Computed values

Compound; Space group; Method; Real dielectric function ε1(633 nm); Im(ε) at 633 nm
Ni12SnSb3; P4/mmm; DFT (r2SCAN); -11; 19